First-principles data

compound	case	functional	ΔE_pot at 78.05 fs (relative to the pristine crystal) [eV]	ΔE_pot at 116.8 fs (relative to the pristine crystal) [eV]	ΔE_pot at 177.56 fs (relative to the pristine crystal) [eV]	ΔE_pot at 267.11 fs (relative to the pristine crystal) [eV]	ΔE_pot at 394.61 fs (relative to the pristine crystal) [eV]	ΔE_pot at 589.61 fs (relative to the pristine crystal) [eV]
Sb2Te3 (antimony tritelluride)	tellurium recoil atom, tetradymite structure, 6-fold coordinated by Sb, 140-atom supercell at 0 K, r2SCAN+rVV10 lattice constants, recoil ~3° from [11-20] and 45° from a bond direction, impact parameter 0.2 Å with the Te atom 4.3 Å ahead, single trajectory at 22.6 eV recoil energy	r²SCAN molecular dynamics	7.57	11.15	13.83	14.57	12.94	10.79